Simulation summary

When Co diffusion along the Σ17 (410)[001] symmetric tilt grain boundary in fcc Cu is calculated with RPBE (remark: the same calculation in r2SCAN missed its lab check), the E_m of the Co–vacancy complex on Cu sites, ∥ [001] is 0.66 eV, the E_m of the Co–vacancy complex on Cu sites, ∥ [1-40] is 0.75 eV and the barrier to cobalt migration by an interstitial or interstitialcy mechanism along [001] is 0.23 eV.